Task: estimate the optB88-vdW//rev-vdW-DF2 result for the reaction Rh(EtCp)(cod)(g) + 39/2 H2(g) → Rh(s) + 15 CH4(g) (cod: 1,5-cyclooctadiene) (remark: this method missed its lab check, putting depositions too far uphill).
Answer: reaction energy without zero-point or thermal corrections -14.99 eV, ΔG_rxn (200 °C, each gas at 1 bar) -10.25 eV, ΔG_rxn (300 °C, each gas at 1 bar) -9.84 eV and ΔG_rxn (400 °C, each gas at 1 bar) -9.35 eV

Q: What does RPBE//rev-vdW-DF2 give for the reaction Ru(cod)(CO)3(g) + 4 N2H4(g) → Ru(s) + 8 HCN(g) + 3 CO(g) + 10 H2(g) (cod: 1,5-cyclooctadiene) (remark: this method missed its lab check, putting depositions too far uphill)?
A: The reaction energy without zero-point or thermal corrections is 10.26 eV, the ΔG_rxn (200 °C, each gas at 1 bar) is -3.56 eV, the ΔG_rxn (300 °C, each gas at 1 bar) is -5.83 eV and the ΔG_rxn (400 °C, each gas at 1 bar) is -8.13 eV.

Task: estimate the RPBE//rev-vdW-DF2 result for the reaction MoO2F2(g) + SiH(CH3)3(g) → Mo(s) + SiF2(g) + 2 CO(g) + 7/2 H2(g) + CH3(g) (remark: this method missed its lab check, putting depositions too far uphill).
Answer: reaction energy without zero-point or thermal corrections 6.66 eV, ΔG_rxn (200 °C, each gas at 1 bar) 2.37 eV, ΔG_rxn (300 °C, each gas at 1 bar) 1.64 eV and ΔG_rxn (400 °C, each gas at 1 bar) 0.91 eV

Q: What does r2SCAN+rVV10//rev-vdW-DF2 give for the reaction Ir(cod)Cp(g) + 13 NH3(g) → Ir(s) + 13 HCN(g) + 43/2 H2(g) (cod: 1,5-cyclooctadiene) (remark: this method missed its lab check, putting depositions too far uphill)?
A: The reaction energy without zero-point or thermal corrections is 30.56 eV, the ΔG_rxn (200 °C, each gas at 1 bar) is 12.19 eV, the ΔG_rxn (300 °C, each gas at 1 bar) is 9.40 eV and the ΔG_rxn (400 °C, each gas at 1 bar) is 6.55 eV.

Q: What does r2SCAN+rVV10//rev-vdW-DF2 give for the reaction of gaseous Ti(C6H6)2 with 2 SiH4(g) to give solid TiSi2, 2 C6H6(g) and 4 H2(g) (remark: this method missed its lab check, putting depositions too far uphill)?
A: The reaction energy without zero-point or thermal corrections is -1.81 eV, the ΔG_rxn (200 °C, each gas at 1 bar) is -3.48 eV, the ΔG_rxn (300 °C, each gas at 1 bar) is -3.81 eV and the ΔG_rxn (400 °C, each gas at 1 bar) is -4.15 eV.